Computed values

compound & space group & case & theory & remark & result & measured \\
\hline
HfTaNb$_2$C$_4$ & Cmmm & - & PBEsol & - & average DOS within approximately ±0.4 eV of the Fermi level 0.318 states/eV per atom & - \\
HfMoN$_2$ & P$\bar{6}$m2 & - & PBEsol & - & average DOS within approximately ±0.4 eV of the Fermi level 0.537 states/eV per atom & - \\
Ti$_2$CN & R$\bar{3}$m & - & PBE & - & average DOS within approximately ±0.4 eV of the Fermi level 0.310 states/eV per atom & - \\
Ba$_3$Sr$_3$GaBiO$_2$ & P$\bar{4}$m2 & point defect V$_{Ba}^{0}$ (14-fold site), 30-atom cell & BLYP & - & average DOS within approximately ±0.4 eV of the Fermi level 0.305 states/eV per atom & - \\
Ti$_2$CoAl$_3$ & Pmm2 & - & PBEsol & - & average DOS within approximately ±0.4 eV of the Fermi level 0.799 states/eV per atom; spin polarization around the Fermi energy 0.01 %; highest spin magnetic moment among all atomic sites 0.447 Bohr magnetons & - \\
δ′-niobium mononitride & P6$_3$/mmc & - & r2SCAN & - & average DOS within approximately ±0.4 eV of the Fermi level 0.189 states/eV per atom & - \\
TiTa$_2$N$_3$ & I4/mmm & point defect Ti$_{Ta}^{0}$, 30-atom cell & PBEsol & - & average DOS within approximately ±0.4 eV of the Fermi level 0.415 states/eV per atom & - \\
CoWP & Pnma & point defect Zn$_{Co}$, 1 in 8 & RPBE & - & average DOS within approximately ±0.4 eV of the Fermi level 0.678 states/eV per atom & - \\
ordered NiGe$_{0.25}$Si$_{0.75}$ & Pmm2 & point defect As$_{Si}$ (next to 6 Ni and 4 Si), 16.7% As & PBEsol & - & average DOS within approximately ±0.4 eV of the Fermi level 0.373 states/eV per atom & - \\
Zr2S3Se & P3m1 & neutral S vacancy (site 2 of 3), 24-atom cell & PBE+D3(BJ) & doubtful & average DOS within approximately ±0.4 eV of the Fermi level 0.371 states/eV per atom & - \\
ordered Sr$_{1.5}$Ca$_{1.5}$Hg$_2$ & Amm2 & point defect Al$_{Hg}$ (site 3 of 3), 25% Al & rSCAN & - & average DOS within approximately ±0.4 eV of the Fermi level 0.859 states/eV per atom & - \\
ZrWMo$_2$Si$_4$ & Pmm2 & point defect Sc$_{W}$, 1 in 4 & PBE & - & average DOS within approximately ±0.4 eV of the Fermi level 0.475 states/eV per atom & - \\
TiSi (titanium monosilicide) & Cmmm & vanadium-on-titanium substitution, under +1.2% of biaxial strain in the (100) plane, 1 in 16 & PBEsol & - & average DOS within approximately ±0.4 eV of the Fermi level 0.610 states/eV per atom & - \\
ordered PtS$_{0.5}$SeTe$_{0.5}$ & P3m1 & point defect S$_{Se}^{0}$ (site 2 of 2), 24-atom cell & PBE+D3(BJ) & - & average DOS within approximately ±0.4 eV of the Fermi level 0.286 states/eV per atom & - \\
MoSeTe & Pm & - & optB88-vdW & - & average DOS within approximately ±0.4 eV of the Fermi level 0.338 states/eV per atom & - \\
Ta$_4$BC & P4/mcc & vanadium-on-tantalum substitution, 1 in 16 & r2SCAN+SOC & doubtful: the cells may differ in a second way, such as a distortion that only some of them made, so their differences needn't come from the stated change & average DOS within approximately ±0.4 eV of the Fermi level 0.433 states/eV per atom & - \\
AgAl & R-3m & neutral Ag-on-Al antisite, 32-atom cell & LDA & - & average DOS within approximately ±0.4 eV of the Fermi level 0.333 states/eV per atom & - \\
W$_2$Co$_5$Mo & Cmmm & - & PBEsol & - & average DOS within approximately ±0.4 eV of the Fermi level 0.982 states/eV per atom; spin polarization around the Fermi energy -3.11 %; highest spin magnetic moment among all atomic sites 1.010 Bohr magnetons & - \\
Ta$_5$NbC$_3$N$_3$ & Imm2 & - & PBEsol & - & average DOS within approximately ±0.4 eV of the Fermi level 0.328 states/eV per atom & - \\
TaW$_7$N$_8$ & Pm & point defect V$_{N}^{0}$ (site 8 of 8), 32-atom cell & r2SCAN & - & average DOS within approximately ±0.4 eV of the Fermi level 0.409 states/eV per atom & - \\
Si4CGe3 & Amm2 & Al substituting for Si (next to 2 C), 1 in 16 & GFN1-xTB (tight binding) & - & average DOS within approximately ±0.4 eV of the Fermi level 0.223 states/eV per atom & - \\
TiTaC$_2$ & R$\bar{3}$m & point defect N$_{i}^{0}$, 28-atom cell & PBEsol & - & average DOS within approximately ±0.4 eV of the Fermi level 0.278 states/eV per atom & - \\
Ta2Si & I4/mcm & neutral H interstitial, 24-atom cell & PBE & - & average DOS within approximately ±0.4 eV of the Fermi level 0.551 states/eV per atom & - \\
Fe$_2$Co$_3$MnNi$_2$ & Pmmm & - & PBEsol & - & average DOS within approximately ±0.4 eV of the Fermi level 1.164 states/eV per atom; spin polarization around the Fermi energy -8.10 %; highest spin magnetic moment among all atomic sites 2.761 Bohr magnetons & - \\
NbWSSe3 & P3m1 & neutral Se-on-S antisite, 24-atom cell & GFN1-xTB (tight binding) & doubtful: it relaxed to a cell whose proportions differ from the given one's by over 8% & average DOS within approximately ±0.4 eV of the Fermi level 0.530 states/eV per atom & - \\
Nb2SeTe3 & - & sheet & r2SCAN & - & average DOS within approximately ±0.4 eV of the Fermi level 0.672 states/eV per atom & - \\
ordered SnAs$_{0.75}$P$_{0.25}$ & Pm$\bar{3}$m & point defect V$_{As}^{0}$, 32-atom cell & r2SCAN & - & average DOS within approximately ±0.4 eV of the Fermi level 0.376 states/eV per atom & - \\
Mn$_4$N (tetramanganese nitride) & Pm$\bar{3}$m & - & optB88-vdW & doubtful & average DOS within approximately ±0.4 eV of the Fermi level 0.943 states/eV per atom; spin polarization around the Fermi energy 43.50 %; highest spin magnetic moment among all atomic sites 3.091 Bohr magnetons & ordered moment 3.85 μB (perovskite type, for Mn, Mn(e) site, antiparallel to Mn(f)) \\
PrYAl$_4$ & F$\bar{4}$3m & - & r2SCAN & - & average DOS within approximately ±0.4 eV of the Fermi level 1.083 states/eV per atom; spin polarization around the Fermi energy 52.98 %; highest spin magnetic moment among all atomic sites 2.080 Bohr magnetons & - \\
Zr4CN3 & Pm-3m & - & optB88-vdW & - & average DOS within approximately ±0.4 eV of the Fermi level 0.289 states/eV per atom & - \\
Ti4CN3 & R-3m & neutral N vacancy (site 1 of 2), 32-atom cell & PBEsol & - & average DOS within approximately ±0.4 eV of the Fermi level 0.358 states/eV per atom & - \\
ordered Hf$_{0.5}$Ti$_{0.5}$GeSi & F222 & point defect Sc$_{Hf}$, 12.5% Sc & PBEsol & - & average DOS within approximately ±0.4 eV of the Fermi level 0.350 states/eV per atom & - \\